DFT results

Task: estimate the HSE06 ΔSCF on r²SCAN geometries result for an In atom (neighbours O at 2.11, 2.13, 2.13, 2.18, 2.31 and 2.35 Å; nearest metal Ga at 3.09 Å) in amorphous In-Ga-O with In:Ga = 1:1 (quenched sample no. 6, free of defects) (remark: not checked against measurements; a learned potential made the glass).
Answer: In 3d chemical shift in binding energy, referenced to the average of all In sites in the defect-free film -0.34 eV

Task: estimate the LAK ΔSCF on r²SCAN geometries result for a metal with a share of the trapped electrons at an O vacancy holding one H (charge -1; with two electrons trapped on metals) in amorphous In-Ga-O with In:Ga = 1:5 (remark: not checked against measurements; a learned potential made the glass; without the cell's charged background, about 0.2 eV higher per unit of positive charge; some sites may ionize in a larger cell; some sites include a lasting rearrangement of the glass; most sites are probably less stable than at charge +1).
Answer: site-averaged In 3d CLS (13 In sites, site BE minus mean In BE in the defect-free film) -0.51 eV, lower end of the range of In 3d binding-energy shifts ΔE_b at 13 In sites (zero at the In mean of the film without defects) -1.07 eV and highest In 3d core-level shift among 13 In sites, relative to the mean In 3d binding energy of the defect-free film 0.02 eV

Q: What does r²SCAN ΔSCF give for an In atom (with a share of the trapped electrons; neighbours O at 2.12, 2.22 and 2.26 Å; nearest metal Zn at 3.05 Å; 1.47 Å from the defect) at an O vacancy with one H 2.8 Å away (charge -1; as H on metal; the missing O was bonded to 2 In, 1 Ga and 1 Zn; the metals nearest to the vacant site are In at 1.5 Å, In at 2.1 Å, Zn at 2.2 Å, Ga at 2.2 Å and Ga at 3.4 Å) in a-InGaZnO (In:Ga:Zn = 3:1:2) (remark: not checked against measurements; a learned potential made the glass; metals trap two of the electrons, and in HSE06 such forms are almost never as stable as charge +1; without the cell's charged background, about 0.2 eV higher per unit of positive charge)?
A: The In 3d chemical shift in binding energy, referenced to the average of all In sites in the defect-free film is -0.17 eV.

Q: What does HSE06 ΔSCF on r²SCAN geometries give for an In atom (neighbours O at 2.07, 2.10, 2.11, 2.13 and 2.24 Å; nearest metal In at 3.07 Å) in amorphous In-Zn-O with In:Zn = 1:1 (quenched sample no. 6, free of defects) (remark: not checked against measurements; a learned potential made the glass)?
A: The In 3d chemical shift in binding energy, referenced to the average of all In sites in the defect-free film is -0.22 eV.

Task: estimate the HSE06 ΔSCF on r²SCAN geometries result for a metal with a share of the trapped electrons at an O vacancy holding one H (charge -1; with two electrons trapped on metals) in a-InGaZnO (In:Ga:Zn = 2:3:1) (remark: not checked against measurements; a learned potential made the glass; without the cell's charged background, about 0.2 eV higher per unit of positive charge; some sites may ionize in a larger cell; some sites aren't minima in HSE06; some sites include a lasting rearrangement of the glass; most sites are probably less stable than at charge +1).
Answer: mean In 3d core-level binding-energy shift over the 6 sites bonded to 3 O (relative to the In mean in the defect-free film) -0.64 eV, mean In 3d core-level binding-energy shift over the 14 sites bonded to 4 O (relative to the In mean in the defect-free film) -0.41 eV and mean In 3d core-level binding-energy shift over the 3 sites bonded to 5 O (relative to the In mean in the defect-free film) -0.49 eV

Q: What does r²SCAN ΔSCF give for In on Ga's site next to Sn on Ga's site in β-Ga2O3 in C2/m (charge +1, on the Ga site with 6 O at 1.94 to 2.07 Å, atom: In with 6 O at 2.06 to 2.23 Å, part of the defect) (remark: such values missed their lab check, which had only other elements)?
A: The In 3d core-level binding energy shift relative to substitutional In on the Ga site in charge state 0 is 0.47 eV, the In 3d BE shift due to initial-state effects, relative to the In-on-Ga defect at q = 0 is 0.47 eV and the In 3d XPS shift due to final-state effects (referenced to indium substituting for gallium in the 0 charge state) is 0.00 eV.

Q: What does HSE06 ΔSCF on r²SCAN geometries give for an In atom (neighbours O at 2.07, 2.09, 2.09, 2.16 and 2.24 Å; nearest metal Zn at 2.98 Å; 2.87 Å from the defect) at interstitial H (charge +1; as a hydroxyl; nearest metals Ga at 2.5 Å, In at 2.6 Å, In at 2.6 Å, In at 2.9 Å and In at 3.1 Å) in amorphous In-Ga-Zn oxide (In:Ga:Zn = 5:1:3) (remark: not checked against measurements; a learned potential made the glass; without the cell's charged background, about 0.2 eV higher per unit of positive charge)?
A: The In 3d chemical shift in binding energy, referenced to the average of all In sites in the defect-free film is 0.25 eV.

Q: What does HSE06 ΔSCF on r²SCAN geometries give for an In atom (with a share of the trapped electrons; neighbours O at 2.06, 2.13, 2.15 and 2.45 Å; nearest metal Ga at 2.82 Å; 1.82 Å from the defect) at an O vacancy (charge 0; the missing O was bonded to 2 In and 2 Ga; nearest metals Ga at 1.5 Å, In at 1.8 Å, In at 2.2 Å, Ga at 2.5 Å and Ga at 3.7 Å) in amorphous In-Ga-O with In:Ga = 1:2 (remark: not checked against measurements; a learned potential made the glass)?
A: The In 3d chemical shift in binding energy, referenced to the average of all In sites in the defect-free film is -0.05 eV.

Task: estimate the HSE06 ΔSCF result for an In atom (bonded to 6 O at 2.07 to 2.38 Å; 3.4 Å from the defect's centre; 0.1 Å into the amorphous InGaZnO4 from the interface) at an O vacancy with added H and F (charge +2; 0.9 Å into the amorphous InGaZnO4 from the interface) in a stack of model 2 of the amorphous SiO2/amorphous InGaZnO4 heterostructure (remark: atoms' shifts narrowly missed their lab check; one small model of the interface).
Answer: In 3d core-level shift relative to the same atom in the defect-free structure 0.61 eV

Task: estimate the r²SCAN ΔSCF result for an In atom (neighbours O at 2.07, 2.11, 2.15, 2.18, 2.26 and 2.40 Å; nearest metal In at 3.16 Å; 3.19 Å from the defect) at interstitial H (charge +1; as a hydroxyl; nearest metals In at 2.5 Å, In at 2.7 Å, In at 2.9 Å, In at 3.2 Å and In at 3.3 Å) in amorphous In-Ga oxide (In:Ga = 3:1) (remark: not checked against measurements; a learned potential made the glass; without the cell's charged background, about 0.2 eV higher per unit of positive charge).
Answer: In 3d chemical shift in binding energy, referenced to the average of all In sites in the defect-free film 0.10 eV

Q: What does r²SCAN ΔSCF give for an In atom (neighbours O at 2.07, 2.13, 2.17, 2.29 and 2.31 Å; H at 1.87 Å; nearest metal Zn at 3.22 Å; 1.87 Å from the defect) at an O vacancy holding two H (charge 0; as two H on metals; the missing O was bonded to 4 In; nearest metals In at 1.9 Å, In at 2.1 Å, In at 2.4 Å, In at 2.6 Å and In at 3.4 Å) in amorphous In-Zn oxide (In:Zn = 2:1) (remark: not checked against measurements; a learned potential made the glass)?
A: The In 3d chemical shift in binding energy, referenced to the average of all In sites in the defect-free film is -0.42 eV.

Task: estimate the HSE06 ΔSCF on r²SCAN geometries result for an In atom (with a share of the trapped electrons; neighbours O at 2.19 and 2.26 Å; nearest metal Zn at 2.93 Å; 2.32 Å from the defect) at an O vacancy holding one H (charge -1; as H on metal; the missing O was bonded to 1 In and 2 Zn; nearest metals Zn at 1.7 Å, Zn at 1.9 Å, In at 2.3 Å, Ga at 3.3 Å and Ga at 3.7 Å) in a-InGaZnO (In:Ga:Zn = 1:2:1) (remark: not checked against measurements; a learned potential made the glass; metals trap two of the electrons, and in HSE06 such forms are almost never as stable as charge +1; without the cell's charged background, about 0.2 eV higher per unit of positive charge).
Answer: In 3d chemical shift in binding energy, referenced to the average of all In sites in the defect-free film -0.01 eV

Task: estimate the LAK ΔSCF on r²SCAN geometries result for an In atom (neighbours O at 2.14, 2.14, 2.16, 2.18 and 2.34 Å; H at 2.04 Å; nearest metal In at 3.14 Å; 2.04 Å from the defect) at an O vacancy holding one H (charge +1; as H on metal; the missing O was bonded to 4 In; nearest metals In at 2.2 Å, In at 2.3 Å, In at 2.3 Å, In at 2.6 Å and In at 3.9 Å) in amorphous In2O3 (a-In2O3) (remark: not checked against measurements; a learned potential made the glass; without the cell's charged background, about 0.2 eV higher per unit of positive charge).
Answer: In 3d chemical shift in binding energy, referenced to the average of all In sites in the defect-free film 0.13 eV

Task: estimate the HSE06 ΔSCF on r²SCAN geometries result for an In atom (neighbours O at 2.03, 2.05, 2.07 and 2.12 Å; nearest metal In at 3.11 Å; 2.44 Å from the defect) at an O vacancy (charge +2; the missing O was bonded to 2 In and 1 Zn; nearest metals Zn at 2.1 Å, In at 2.4 Å, In at 2.8 Å, Zn at 3.1 Å and Zn at 3.1 Å) in a-InGaZnO (In:Ga:Zn = 2:1:3) (remark: not checked against measurements; a learned potential made the glass; includes a lasting rearrangement of the glass; without the cell's charged background, about 0.2 eV higher per unit of positive charge).
Answer: In 3d chemical shift in binding energy, referenced to the average of all In sites in the defect-free film 0.46 eV

Task: estimate the LAK ΔSCF on r²SCAN geometries result for an In atom (neighbours O at 2.07, 2.08, 2.13, 2.14 and 2.25 Å; nearest metal Ga at 3.16 Å) in amorphous In-Ga-Zn oxide (In:Ga:Zn = 4:1:1) (defect-free, quenched sample 6) (remark: not checked against measurements; a learned potential made the glass).
Answer: In 3d chemical shift in binding energy, referenced to the average of all In sites in the defect-free film 0.07 eV

Q: What does HSE06 ΔSCF on r²SCAN geometries give for an In atom (neighbours O at 2.05, 2.07 and 2.18 Å; H at 1.86 and 1.88 Å; nearest metal In at 3.27 Å; 1.78 Å from the defect) at an O vacancy holding two H (charge 0; as two H on metals; the missing O was bonded to 3 In; nearest metals In at 1.8 Å, In at 2.2 Å, In at 2.3 Å, In at 3.1 Å and In at 3.3 Å) in amorphous In-Zn-O with In:Zn = 5:1 (remark: not checked against measurements; a learned potential made the glass; includes a lasting rearrangement of the glass)?
A: The In 3d chemical shift in binding energy, referenced to the average of all In sites in the defect-free film is -0.03 eV.